{"compound": "amorphous In-Zn-O with In:Zn = 5:1", "system": "In atom (bonded to 5 O at 2.05 to 2.22 Å), melt-quench model no. 7, without defects", "method": "DFT (r2SCAN)", "remark": "such values missed their lab check, which had only other elements; a learned potential made the glass", "indium-115 quadrupolar coupling C_Q [MHz]": -211, "EFG tensor asymmetry": 0.80}
{"compound": "amorphous In-Zn-O with In:Zn = 2:1", "system": "In atom (bonded to 5 O; 3.74 Å from the defect) at an O vacancy holding two H (charge 0; as two H on metals; the missing O was bonded to 1 In and 2 Zn; nearest metals Zn at 2.0 Å, In at 2.1 Å, Zn at 2.3 Å, In at 3.4 Å and In at 3.4 Å)", "method": "HSE06 on r²SCAN geometries", "remark": "such values missed their lab check, which had only other elements; a learned potential made the glass", "indium-115 quadrupolar coupling C_Q [MHz]": -266}